First-principles data

## CsNa2Li9Si12O30 in P-1
r2SCAN+rVV10 results
magnetization M: 0.00 μ_B/atom

## HfNb4Si2Sb in I4/mcm
r2SCAN meta-GGA results
magnetization M: 0.00 μ_B/atom